Simulation summary

DFT-r2SCAN gives byströmite (MgSb2O6) a density of 5.99 g/cc, a decomposition energy ΔEd (compound minus competing phases) of -139 meV/atom and an energy of cohesion of 4.60 eV per atom. In the lab, it shows a density of 5.7 g/cm³ (bystromite, natural mineral). DFT-r2SCAN predicts that tetragonal CoBe4(2 1 0) surface (I4/m) (spin polarization neglected) has a γ_surf of 2.36 J/m^2. DFT-r2SCAN gives tetragonal AgCu2AsTe4(2 1 3) surface (I-4) a γ_surf of 0.29 J/m^2. Boltzmann equation in PET-MAD, on a structure that the potential relaxed and DFT didn't predicts that cubic Lu2MgTe4 (Fd-3m) (temperature: 300) has an average phonon thermal conductivity at 300 K from Boltzmann transport with an ML potential of 3.66 W/mK, a κph at 300 K along the most thermally conductive direction, from the BTE using a machine learning potential (MLP) of 3.66 W/mK, a smallest principal value of the MLIP-based BTE lattice thermal conductivity tensor at 300 K of 3.66 W/mK, a max/min LTC anisotropy at 300 K (MLIP-BTE) of 1.00, a direction-averaged LTC in the isotopically pure limit at 300 K (MLP-based phonon BTE) of 3.70 W/mK and an average phonon broadening relative to mode frequency at 300 K from the BTE with a machine-learning force field of 1.26 %. DFT-r2SCAN gives monoclinic Mg2Ge3O8 (C2/m) a net magnetization of 0.00 μB per atom. DFT-r2SCAN gives tetragonal LaCo2Ge2(1 0 3) surface (I4/mmm) a γ_surf of 1.14 J/m^2. DFT-HSE06 gives Ba4RuO6 (R-3c) a theoretical band-gap energy of 1.89 eV. DFT-r2SCAN gives the (310) surface of MgHf4N5 (I4/m) a γ_surf of 1.66 J/m^2. DFT-r2SCAN gives Ti3P-type Ta3Si a net magnetization of 0.00 μB per atom. DFT-r2SCAN gives LaBiF6 (Amm2) a heat of formation of -3.54 eV per atom. r2SCAN+rVV10 gives monoclinic Sr2LaBiO6 (P2_1/c) a net magnetization of 0.00 μB per atom. DFT-r2SCAN gives monoclinic Cr3Rh7(3 1 -1) surface (C2/m) a γ_surf of 2.49 J/m^2. DFT-r2SCAN predicts that cubic CoNi6Al (Fm-3m) has a largest site-resolved magnetic moment of 2.18 μ_B, a Js of 0.72 T, an absolute value of the spin polarization at EF of 70 % and an energy of the lowest non-ferromagnetic order relative to the ferromagnetic state of 31 meV per magnetic atom. DFT-r2SCAN predicts that Li2CuIn (F-43m) has a density of 5.15 g/cc, a decomposition energy ΔEd (compound minus competing phases) of 31 meV/atom, an energy of cohesion of 2.60 eV per atom and a density of states at the Fermi level of 0.31 per eV per atom. DFT-r2SCAN gives Ho2MgGeO6 (P21/c) a rigidity modulus of 103 GPa and an E-modulus of 260 GPa. Meep, on r2SCAN predicts that NaTl-type LiCd (Fd-3m) has a photomask dense-line image contrast of 96.0 % and a mask's best-focus shift between two pitches of 21.7 nm.